1. single Cs atom on unsupported 1H-phase TaS2 monolayer with one substitutional O at an upper-face S site, at the first-order saddle point of the penetration path: rev-vdW-DF2 shortest Cs-Ta distance 3.14 Å, structural deformation energy of the sheet 6.32 eV